Ga$_{6}$P$_{4}$SbAs (Pm, No. 6) by GFN1-xTB (tight binding) (remark: without LO-TO splitting) -> highest zone-center phonon 324 cm-1
CaCu5-type SrCu5 (P6/mmm), -3% biaxial strain in the (0001) plane by GGA-PBEsol (remark: without LO-TO splitting) -> highest zone-center phonon 254 cm-1